DFT results

crystal	system	method	remark	energy change on dissociation at 0 K [eV]
gas-phase dissociation Nb(NtBu)(OH)⁻ → Nb(OH) + NtBu⁻	-	ωB97M-V//ωB97X-D3(BJ)	not checked against measurements; a ground state's spin is unsure	5.81
gas-phase dissociation Al(SiMe3)Cl2⁺ → Al(SiMe3)Cl + Cl⁺	-	ωB97M-V//ωB97X-D3(BJ)	not checked against measurements	9.47
the gas-phase dissociation WI2⁺ → WI + I⁺	-	ωB97M-V//ωB97X-D3(BJ)	not checked against measurements; includes a large, rough spin-orbit shift	5.60
removal of one neutral fluorine atom from CH₂FCHF₂⁺ in vacuum to leave CH₂FCHF⁺	parent molecule: 1,1,2-trifluoroethane	ωB97M-V//ωB97X-D3(BJ)	not checked against measurements	2.10
the gas-phase dissociation TeHPh⁻ → TePh⁻ + H	-	ωB97M-V//ωB97X-D3(BJ)	not checked against measurements; the ion is at best metastable	0.44
Cl⁻ formation from gas-phase SnCl₂(OH)₂⁻ by neutral loss of SnCl(OH)₂	-	ωB97M-V//ωB97X-D3(BJ)	not checked against measurements	2.08
the gas-phase dissociation TaO2I⁻ → TaOI⁻ + O	-	ωB97M-V//ωB97X-D3(BJ)	not checked against measurements	7.76
unimolecular gas-phase decomposition of the rearranged TaH₅ monocation to TaH₄⁺ + H	-	ωB97M-V//ωB97X-D3(BJ)	not checked against measurements	2.00
gas-phase dissociation Sn(OMe)3⁺ → Sn(OMe)2⁺ (rearranged) + OCH3	-	ωB97M-V//ωB97X-D3(BJ)	not checked against measurements	1.86
gas-phase dissociation Zr(OtBu)3⁻ → Zr(OtBu)2⁻ + OtBu	-	ωB97M-V//ωB97X-D3(BJ)	not checked against measurements	4.88
the gas-phase dissociation GeMe2(OMe)⁺ → GeMe(OMe) + CH3⁺	-	ωB97M-V//ωB97X-D3(BJ)	not checked against measurements	4.92
dissociation of TeOBr₂⁻ into TeBr₂⁻ and O in the gas phase	-	ωB97M-V//ωB97X-D3(BJ)	not checked against measurements	3.55
the gas-phase dissociation Rh(EtCp)(CO)2⁻ → Rh(CO)2⁻ + EtCp	-	ωB97M-V//ωB97X-D3(BJ)	not checked against measurements	2.34
the gas-phase dissociation Ir(PF3)3⁺ → Ir(PF3)2⁺ + PF3	-	ωB97M-V//ωB97X-D3(BJ)	not checked against measurements	1.96
gas-phase dissociation SnH3(vinyl)⁺ (rearranged) → SnH3⁺ + C2H3	-	ωB97M-V//ωB97X-D3(BJ)	not checked against measurements	3.06
unimolecular gas-phase decomposition of the rearranged HSO₂ monocation to SO₂⁺ + H	-	ωB97M-V//ωB97X-D3(BJ)	not checked against measurements	5.30